Within r2SCAN, a Si dangling bond (backed by two Si and one O) with added H near the interface of HfO2/SiO2 on Si(001) (model 2) (0.6 Å into the Si from interface 4, the lower (001) face of Si against SiO2) (remark: one site in one model; shallow levels aren't counted; a lower structure may be missing) is found to have a stable defect charge state q from VBM to CBM of Si of 0.00 e.
Within r2SCAN, a regular Si-Si bond with added H and OH near the interface of SiO2 on Si(001) (model 2) (1.9 Å into the Si from interface 1) (remark: one site in one model; shallow levels aren't counted; a lower structure may be missing) is found to have a stable defect charge state q from VBM to CBM of Si of 0.00 e.
Within HSE06, an N vacancy near the interface of Si3N4 on Si(001) (1.6 Å into the amorphous Si3N4 from interface 2, at a site bonded to 3 Si) (remark: one site in one model; shallow levels aren't counted) is found to have a stable defect charge state q from VBM to CBM of Si of 1 e.
Within r2SCAN, interstitial H near the interface of Si4O5N2 on Si(001) (0.5 Å into the Si from interface 2, bonded to 1 N at charge +1, bonded to 1 Si at charge -1) (remark: one site in one model; shallow levels aren't counted; its depth differs with its charge) is found to have a stable defect charge state q from VBM to CBM of Si of 1 e.
a Si dangling bond (backed by two N and one O) with added OH near the interface of Si2N2O on Si(001) (3.5 Å into the amorphous Si2N2O from interface 1) was studied in HSE06 (remark: one site in one model; shallow levels aren't counted; a lower structure may be missing), where its stable defect charge state q from VBM to CBM of Si equals 0.00 e.
an O vacancy near the interface of Hf0.5Zr0.5O2/SiO2 on Si(001) (0.1 Å into the amorphous SiO2 from interface 1, the upper (001) face of Si against SiO2, at a site bonded to 2 Si) was studied in HISS (remark: one site in one model; shallow levels aren't counted), where its stable defect charge state q from VBM to CBM of Si equals 0.00 e.
a Si dangling bond (backed by two Si and one O) with added OH near the interface of HfO2 on Si(001) (0.6 Å into the Si from interface 2, the lower (001) face of Si against HfO2) was studied in r2SCAN (remark: one site in one model; shallow levels aren't counted; a lower structure may be missing), where its stable defect charge state q from VBM to CBM of Si equals 0.00 e.